compound, theory, remark, thermodynamic threshold (T = 0 K) [eV]
gas-phase reaction e + Rh(OAc)3 → Rh(OAc)2 + OAc⁺ + 2e with rearrangement of the cation, ωB97M-V//ωB97X-D3(BJ), not checked against measurements, 10.61